Simulation summary

## ThAlSi$_2$ (space group P$\bar{3}$m1, no. 164)
phonons alone in PBEsol, at 300 K results
electronic mean free path ℓ at T = 300 K: 8.3 nm

## BaCaCl$_8$ (space group P2/m, no. 10)
HSE06 results
calculated minimum direct band gap: 3.85 eV

## Sc2CBr2 (space group P-3m1)
r2SCAN+rVV10 results
formation enthalpy: -1.53 eV per atom

## TaO$_2$(ClO$_2$) (space group P2$_1$, no. 4)
r2SCAN+rVV10 results
mean atomic volume: 14.3 Å³ per atom